Computed values

PBEsol on HSE06 geometries run on aluminum nitride AlN, Zr incorporated on the Al sublattice, charge -1, spin 1, about C3v symmetry, nucleus: Al with 4 N at 1.86 to 1.93 Å, 2.84 Å from the atom with the most spin, mean of 3 alike finished: e²qQ/h of ²⁷Al = 1.27 MHz, net unpaired spin inside the atomic Voronoi polyhedron = 0.074 electrons
hybrid DFT (HSE06) run on α-Al₂O₃, defect pair of F incorporated on the O sublattice and F incorporated on the O sublattice, charge -1, spin 1/2, about C1 symmetry, nucleus: Al with 1 F at 1.89 Å and 2 O at 1.89 to 1.93 Å, with the most spin (remark: this charge is never the stable one) finished: e²qQ/h of ²⁷Al = 13.6 MHz, quadrupolar asymmetry parameter ηQ = 0.25, net unpaired spin inside the atomic Voronoi polyhedron = 0.239 electrons, net s-electron spin within the atom's projector augmented-wave sphere = 0.002 electrons, atomic p spin population ρp (PAW sphere) = 0.082 electrons, d-orbital spin population in the atom's PAW sphere = 0.025 electrons